In2CaO4 (I4/mmm) by SCAN (remark: doubtful: it includes the strain energy of another functional's geometry) => E_form -2.08 eV per atom
Al3CoMn2 (P4/mmm), biaxially strained by -1.5% in the (001) plane by GGA-PBEsol => ε_zz (z normal to the (001) plane) 2.018 %
Ni3PtFe3Mn (Imm2) by PET-OMat-S (machine-learned potential) => bulk modulus B_0 140 GPa
HgZn2Se2Te (Cm) by LDA+U => directional harmonic mean hole mass ⟨1/m_h*⟩⁻¹ 0.115 mₑ